Calculations on KSn4(PO4)3 (R3c, No. 161) with r2SCAN yield a K RMS displacement per axis at 298 K of 0.125 Å, a Sn RMS displacement per axis at 298 K of 0.130 Å, a P RMS displacement per axis at 298 K of 0.110 Å and an O RMS displacement per axis at 298 K of 0.138 Å.
With r2SCAN, we obtain for Zn5TeSe4 (R3m, No. 160) a Zn RMS displacement per axis at 298 K of 0.116 Å, a Te RMS displacement per axis at 298 K of 0.106 Å and a Se RMS displacement per axis at 298 K of 0.099 Å.
Calculations on Mn4P6N12S (I-43m, No. 217) with r2SCAN yield a Mn RMS displacement per axis at 298 K of 0.079 Å, a P RMS displacement per axis at 298 K of 0.055 Å, a N RMS displacement per axis at 298 K of 0.071 Å and a S RMS displacement per axis at 298 K of 0.084 Å.
With r2SCAN, we obtain for Mg2RhIrO6 (R3, No. 146) a Mg RMS displacement per axis at 298 K of 0.072 Å, a Rh RMS displacement per axis at 298 K of 0.051 Å, an Ir RMS displacement per axis at 298 K of 0.050 Å and an O RMS displacement per axis at 298 K of 0.072 Å.